DFT results

1. amorphous SiO2 with 4.1 OH per nm², reaction Ru(chd)(CO)3 → Ru(chd)(CO)2* + CO (Ru(chd)(CO)3 = tricarbonyl(1,3-cyclohexadiene)ruthenium) at a full inhibitor layer of trimethoxy(propyl)silane (bound by Si(nPr)(OMe)3 + H* → SiC5H13O2* + CH4O; 2.8 per nm²), less one molecule per cell,, 1.45 nm² cell: r2SCAN+rVV10 (remark: not checked against measurements; an unconfirmed saddle; one patch of a glass that a learned potential made; the slab has a lower form) transition-state energy relative to the separated reactants 0.83 eV, activation barrier from the adsorbed state 1.55 eV, increase in TS energy caused by the inhibitor, relative to the uninhibited surface, each at its best site -0.04 eV
2. Cu(111) (clean surface), O atom (bonded to Mo, and to 2 Cu of the surface) of intact adsorbed MoO2Cl2, adsorption density 1.14 nm⁻²: r2SCAN ΔSCF on r2SCAN+rVV10 geometries (remark: not checked against measurements; partly dissociated, with a bond stretched by over 18%; at best metastable, as a reacted form is lower) O 1s CLS vs. Mo-bonded O in gas-phase MoO2Cl2 (WF of the adsorbate-free surface added) -3.36 eV, O 1s XPS shift due to initial-state effects, relative to Mo-bound O in MoO2Cl2 vapor, after adding the work function of the surface without adsorbate -0.18 eV, final-state effect on the O 1s core-electron binding energy shift from O bonded to Mo in gaseous MoO2Cl2, with energy scales aligned by adding the adsorbate-free surface's work function -3.18 eV
3. Sb substituting for one Si atom in the outermost atomic layer of Si-terminated ZrSi2(021), axes c < a < b: rev-vdW-DF2 (remark: this method missed its lab check on pure metals) formation energy of substitutional Sb at the Si site relative to SbH3(g) − 3/2 H2(g) and Si(s) -2.25 eV, energy of the impurity at this site relative to the same kind of site 5.6 Å deep (negative means more stable here) -2.03 eV
4. diamond cubic Si [Fd-3m], F on Si's site, neutral, 1 unpaired electron, F relaxed off the site, like an interstitial beside a vacancy: HSE06 (partly with r2SCAN force constants) + T-matrix and Boltzmann transport (remark: the same calculation in r2SCAN missed its lab check; leaves out scattering by the defect's spin or reorientation; rough, as its spin state depends on the k-points; rough, as an atom is too loosely held to be harmonic) threshold defect concentration (10% decrease in lattice thermal conductivity κ_lat, 300 K) 1.3e+18 cm^-3, threshold defect concentration (50% decrease in lattice thermal conductivity κ_lat, 300 K) 2.6e+19 cm^-3
5. interstitial Ga in a bond-switching model of normal-density amorphous SiO2, charge q = +1, E_F − E_VBM = E_g/2, mean of the per-cell minimum-energy sites: PBEsol on r2SCAN geometries (remark: not checked against measurements; the glass is a bond-switching model) formation energy with μ_Ga = E(bulk Ga) 0.93 eV, solution energy relative to a free Ga atom -2.13 eV
6. CHCHN/NiAl(110) with mixed Al/Ni termination: optB88-vdW//rev-vdW-DF2 (remark: the same calculation in rev-vdW-DF2 missed its lab check) energy of formation from CH4(g), NH3(g) and H2(g) 2.74 eV
7. gas-phase reaction SiBr2I2 → SiBr2 + I2: optB88-vdW//PBE0-D3(BJ) (remark: the same calculation in ωB97M-V missed its lab check on main-group barriers) one-step enthalpy of activation, 298 K 247.5 kJ mol⁻¹
8. trigonal Te [P3121], Sn on Te's site, with the pure elements as reservoirs: r2SCAN+rVV10 with HSE06 band edges (remark: an unsure finite-size correction; not checked against measurements) midgap formation energy 0.26 eV, defect charge state q (E_F at midgap) -2 e
9. free-standing (011) slab of polar orthorhombic (Pca21) HfO2 with 8 cation layers, polar axis: c, cell: 1x2 (74 Å²), adsorbates: OH⁻ (positive face) and H⁺ (negative face), pairs per cell: 1: one-shot HSE06 on r2SCAN+rVV10 orbitals and geometries (remark: this method missed its lab check; sensitive to the arrangement of H; the k-mesh can miss a band edge) IE from the bulk valence band edge (P⁺ face) 7.18 eV, ionisation energy from the bulk band edge (polarisation's negative face) 7.70 eV
10. amorphous In-Ga-Zn-O (In:Ga:Zn = 2:1:1), Zn atom (neighbours O at 1.91, 1.93 and 1.99 Å; H at 1.66 Å; nearest metal Zn at 2.74 Å; 1.66 Å from the defect) at an O vacancy holding one H (charge -1; as H on metal; the missing O was bonded to 2 In and 2 Zn; nearest metals Zn at 1.5 Å, Zn at 2.1 Å, In at 2.5 Å, In at 2.5 Å and In at 2.9 Å): r²SCAN (remark: such values missed their lab check; a learned potential made the glass; it may ionize in a larger cell; metals trap two of the electrons, and in HSE06 such forms are almost never as stable as charge +1; includes a lasting rearrangement of the glass; the sign means little, as η is near 1) ⁶⁷Zn quadrupolar coupling constant C_Q -6.4 MHz, electric field gradient asymmetry parameter 0.96
11. a free-standing (0001) film of 6 cation layers cut from hexagonal (P-3m1) La2O3, indexed on a 3.9 × 3.9 × 6.1 Å cell, bare: r2SCAN+rVV10 (remark: not checked against measurements) γ_surf (mean of both faces) 1.0 J/m2, energy relative to the bulk hexagonal (P-3m1) phase 270.8 meV per cation, absolute electrostatic potential energy difference between the vacuum regions on either side of the slab 0.00 eV
12. am-Ga2O3, O atom (bonded to 3 Ga; 2.69 Å from the defect) at an O vacancy holding two H (charge +2; as one H on metal and a hydroxyl; the missing O was bonded to 3 Ga; nearest metals Ga at 1.8 Å, Ga at 1.9 Å, Ga at 2.2 Å, Ga at 2.8 Å and Ga at 2.9 Å): r²SCAN (remark: not checked against measurements; a learned potential made the glass; without the cell's charged background, about 0.2 eV higher per unit of positive charge; with the core hole its sign may differ) initial-state chemical shift of the O 1s binding energy from its mean in the defect-free film 0.68 eV, defect-induced initial-state shift in the O 1s binding energy of the same atom 0.63 eV
13. gaseous InEt3, name: triethylindium: ωB97M-V//ωB97X-D3(BJ) (remark: not checked against measurements) vertical IE 8.37 eV, adiabatic ionization energy (AIE) 7.43 eV, electron affinity (adiabatic) 0.32 eV, VDE of the anion 1.05 eV
14. IGZO [P2/m], Li–Zn defect pair (Li_{Zn}–Zn_{Ga}), chemically ordered cations, lowest-energy relaxed structure in each charge state: HSE06 (remark: not checked against measurements) minimum principal component of the elastic dipole tensor for q = 0 (positive = expansive) 2.9 eV, intermediate eigenvalue of the elastic dipole tensor in charge state 0 (positive for lattice expansion) 5.0 eV, P_1 in the 0 charge state (elastic dipole principal values ordered P_1 ≥ P_2 ≥ P_3, positive for dilatation of the crystal) 13.3 eV
15. aqueous conversion of [TiO(OH)3]⁻ (tetrahedral, singlet) to [Ti(OH)5]⁻ (trigonal bipyramidal, singlet), reaction balanced with liquid water: PBE0-D3(BJ)/SMD//B3LYP-D4 with no outer waters (remark: not checked against measurements) standard Gibbs free energy change at 25 °C 25.9 kJ mol⁻¹
16. isolated system of one neutral potassium atom and one neutral antimony atom, lab energies for Sb on stationary K, classical scattering off the repulsive wall of the lowest electronic state found: scalar-relativistic r2SCAN (remark: not checked against measurements) nuclear contribution to the stopping cross section at 411 eV 724 eV Å², nuclear contribution to the stopping cross section at 1234 eV 1280 eV Å², nuclear contribution to the stopping cross section at 4114 eV 2160 eV Å², nuclear contribution to the stopping cross section at 12343 eV 3180 eV Å²